MgZnO₂ in P3m1, #156, (101̄0) plane strained biaxially by +2% / PET-OMAD-S+D3(BJ) (machine-learned potential) / mean atomic volume: 11.8 A^3/atom